DFT results

We ran HSE06-D3(BJ)//r²SCAN+rVV10 on the reaction O-[C3H9Si]* + Ru(dmpd)2 → O-Ru(dmpd)* + [C3H9Si]dmpd (Ru(dmpd)2 = bis(2,4-dimethylpentadienyl)ruthenium) at a full inhibitor layer of (dimethylamino)trimethylsilane (bound by SiMe3(NMe2) + H* → SiC3H9* + C2H7N; 0.7 per nm²) on amorphous SiO2 with a methylated surface, used as a model of SiOCH, having 2.8 Si-CH3 and 1.4 OH per square nanometer (1.45 nm² surface unit cell) (remark: not checked against measurements; from a constrained structure, not a true saddle; one patch of a glass that a learned potential made; the slab may have a lower form) and found that its transition-state energy relative to the separated reactants is 2.34 eV and its ETS − EIS, with the adsorbed state as initial state (IS) is 3.09 eV.
We ran r²SCAN+rVV10 on the reaction O-H* + MoCl5 → O-MoCl4* + HCl at a full inhibitor layer of butyl(dimethylamino)dimethylsilane (bound by SiMe2(nBu)(NMe2) + H* → SiC6H15* + C2H7N; 2.7 per nm²) on amorphous Al2O3 surface bearing 7.2 OH groups per nm² (1.11 nm² surface unit cell) (remark: not checked against measurements; a higher saddle may lie on the way; from a constrained structure, not a true saddle; one patch of a glass that a learned potential made; the slab has a lower form) and found that its transition-state energy relative to the separated reactants is 2.39 eV, its ETS − EIS, with the adsorbed state as initial state (IS) is 3.04 eV and its change in transition-state energy on inhibition, inhibited minus uninhibited, most favourable site on each surface is 3.71 eV.
We ran r²SCAN+rVV10 on the reaction Ru(EtCp)2 → C14H17Ru* + H* (by C-H scission; Ru(EtCp)2 = bis(ethylcyclopentadienyl)ruthenium) at a full inhibitor layer of acetic acid (bound by AcOH → C2H3O2* + ½ H2; 7.6 per nm²), less one molecule per cell, on Ru (0001), bare (1.57 nm² surface unit cell) (remark: not checked against measurements) and found that its transition-state energy relative to the separated reactants is 0.49 eV, its ETS − EIS, with the adsorbed state as initial state (IS) is 1.14 eV, its change in transition-state energy on inhibition, inhibited minus uninhibited, most favourable site on each surface is 2.78 eV and its ΔE, separated reactants → adsorbed products is -0.19 eV.
When the reaction HfCp(NMe2)3 → C11H22HfN3* + H* (by C-H scission; HfCp(NMe2)3 = (cyclopentadienyl)tris(dimethylamido)hafnium) at a full inhibitor layer of C6H6 (bound by C6H6 → C6H5* + ½ H2; 2.7 per nm²) on W (110), bare (1.48 nm² surface unit cell) is calculated with optB88-vdW//r²SCAN+rVV10 (remark: not checked against measurements), the transition-state energy relative to the separated reactants is 0.54 eV, the ETS − EIS, with the adsorbed state as initial state (IS) is 1.59 eV and the change in transition-state energy on inhibition, inhibited minus uninhibited, most favourable site on each surface is 3.06 eV.
We ran optB88-vdW//r²SCAN+rVV10 on the reaction Ru(C6H6)(chd) → Ru(chd)* + C6H6* (Ru(C6H6)(chd) = (benzene)(1,3-cyclohexadiene)ruthenium) at a full inhibitor layer of acetylacetone (enol) (bound by Hacac → C5H7O2* + ½ H2; 3.4 per nm²) on clean (100) surface of TiN (1.78 nm² surface unit cell) (remark: not checked against measurements; a structure isn't fully relaxed; a surface atom is drawn up, over an unknown barrier; from a constrained structure, not a true saddle; its electronic state is in doubt) and found that its transition-state energy relative to the separated reactants is 5.28 eV, its ETS − EIS, with the adsorbed state as initial state (IS) is 6.04 eV and its change in transition-state energy on inhibition, inhibited minus uninhibited, most favourable site on each surface is 6.27 eV.
We ran r²SCAN+rVV10 on the reaction Si-N + H2O → Si-OH + H-N of one molecule with one Si-N bond in hydrogenated a-SiCN containing 21 atom % H (Si46N32C26H28 supercell) (for one representative 1.79 Å Si–N bond, attacked Si coordinated by 4 N, leaving N by 3 Si, at 115° and 124° to the breaking bond) (remark: barely checked against measurements; the glass is a bond-switching model; this glass's gap and easiest reactions may be those of defects; probably about 0.2 eV too low, to judge by coupled cluster on molecules) and found that its saddle-point energy (isolated molecule + pristine glass taken as zero) is 1.82 eV.
We ran ωB97M-V//r²SCAN+rVV10 on the reaction [C2H3O2]* + HfCp(NMe2)3 → NMe2* + [C2H3O2]Hf(C5H5)(NMe2)2 (HfCp(NMe2)3 = (cyclopentadienyl)tris(dimethylamido)hafnium) at a full inhibitor layer of acetic acid (bound by AcOH + NH2* → C2H3O2* + NH3; 4.3 per nm²), less one molecule per cell, on a-Si3N4 with an areal density of 4.3 per nm² for NH2 and 4.3 per nm² for NH (1.16 nm² surface unit cell) (remark: not checked against measurements; from a constrained structure, not a true saddle; its edge-sharing tetrahedra may be unusually reactive; one patch of a glass that a learned potential made; the slab has a lower form) and found that its transition-state energy relative to the separated reactants is 0.44 eV and its ETS − EIS, with the adsorbed state as initial state (IS) is 1.54 eV.
We ran HSE06-D3(BJ)//r²SCAN+rVV10 on the reaction Ru(tmm)(CO)3 → Ru(tmm)(CO)2* + CO (Ru(tmm)(CO)3 = tricarbonyl(trimethylenemethane)ruthenium) at a full inhibitor layer of aniline (bound by aniline + OH* → C6H6N* + H2O; 4.2 per nm²), less one molecule per cell, on amorphous HfO2 surface bearing 6.7 OH groups per nm² (1.19 nm² surface unit cell) (remark: not checked against measurements; from a constrained structure, not a true saddle; one patch of a glass that a learned potential made) and found that its transition-state energy relative to the separated reactants is 1.96 eV, its ETS − EIS, with the adsorbed state as initial state (IS) is 2.49 eV and its change in transition-state energy on inhibition, inhibited minus uninhibited, most favourable site on each surface is 1.24 eV.
We ran rev-vdW-DF2//r²SCAN+rVV10 on the reaction Ru(EtCp)2 → C14H17Ru* + H* (by C-H scission; Ru(EtCp)2 = bis(ethylcyclopentadienyl)ruthenium) at a full inhibitor layer of iodoethane (bound by EtI → C2H5* + I*; 2.7 per nm²) on Cu (111), bare (1.48 nm² surface unit cell) (remark: not checked against measurements) and found that its transition-state energy relative to the separated reactants is 1.28 eV, its ETS − EIS, with the adsorbed state as initial state (IS) is 1.93 eV, its change in transition-state energy on inhibition, inhibited minus uninhibited, most favourable site on each surface is 0.94 eV and its ΔE, separated reactants → adsorbed products is 0.98 eV.
We ran r²SCAN+rVV10 on the reaction TaCl5 → TaCl4* + Cl* at a full inhibitor layer of (dimethylamino)trimethylsilane (bound by SiMe3(NMe2) → SiC5H14N* + ½ H2; 2.0 per nm²) on Mo (110), bare (1.54 nm² surface unit cell) (remark: not checked against measurements; the inhibitors move aside, over an unknown barrier; the top may be a constrained point on the way into the layer) and found that its transition-state energy relative to the separated reactants is -0.94 eV.